Compound & Space group & System & Method & Remark & Result \\
\hline
rhombohedral CoAg$_3$ & No. 166 & - & TPSS & - & N(E) within ~0.2 eV of E$_F$ 0.591 states/eV per atom; average Fermi velocity 5.041 10⁵ m/s; spin polarization around the Fermi energy -53.35 %; largest on-site spin moment 1.897 μB \\
orthorhombic W$_3$MoSe$_8$ & No. 63 & - & optB88-vdW & doubtful: it includes the strain energy of another functional's geometry & relative energy vs. Pmm2 ordering -0.465 meV per atom \\
trigonal AlB$_3$N$_2$P$_2$ & No. 156 & biaxial ε$_∥$ = -1.2%, (0001) plane & r²SCAN & - & N(E) within ~0.2 eV of E$_F$ 0.153 states/eV per atom \\
monoclinic PtPdTe$_2$S$_2$ & No. 6 & biaxial ε$_∥$ = +0.8%, (001) plane & optB88-vdW & - & volume 22.3 A^3/atom \\
tetragonal FeCo$_3$PtNi$_3$ & No. 115 & - & GGA-PBEsol & - & volume 11.1 A^3/atom \\
CaHBO3 & P21/c & -2% biaxial strain in the (001) plane & MACE-MPA-0 (machine-learned potential) & - & E$_{strain}$ 3.388 meV per atom; mean in-plane stress (negative in compression) -2.520 GPa \\
cubic CoAu$_3$ & No. 221 & - & GGA-PBEsol & not the ground state & calculated band gap 0.00 eV \\
trigonal Zn$_2$STe & No. 156 & under uniaxial strain of -2.25% in the [1-100] direction & GGA-PBEsol & - & E$_{strain}$ 3.230 meV per atom; uniaxial stress (+ tensile, − compressive) -1.671 GPa \\
hexagonal tungsten disilicide & - & biaxial ε$_∥$ = -1.5%, (0001) plane & HSE & - & calculated min. direct gap 1.144 eV \\
rhombohedral W$_6$Cr$_7$ & No. 166 & biaxial ε$_∥$ = +0.75%, (0001) plane & PET-OMat-S (machine-learned potential) & - & E$_{strain}$ 1.761 meV per atom; mean in-plane stress (negative in compression) 2.700 GPa \\
TaWN & P3m1 & - & PET-OMAD-S (machine-learned potential) & - & B$_0$ 304 GPa \\
Sr3Ti2SnO9 & P4/mmm & - & GGA-PBE & without LO-TO splitting & highest-frequency Γ mode without LO–TO splitting 761 1/cm \\
trigonal InH$_3$ (indigane) & No. 164 & under an applied pressure of 12 GPa & MACE-MPA-0 (machine-learned potential) & - & volume 9.3 A^3/atom \\
hexagonal TaC (tantalum monocarbide) & No. 194 & - & optB86b-vdW & - & N(E) within ~0.2 eV of E$_F$ 0.421 states/eV per atom \\
WTaSSe3 & P3m1 & - & r²SCAN & doubtful: it includes the strain energy of another functional's geometry & E$_{form}$ -0.82 eV/atom \\
monoclinic SnSi$_{11}$ & No. 8 & under an applied pressure of 4 GPa & GGA-PBE & - & volume 22.2 A^3/atom \\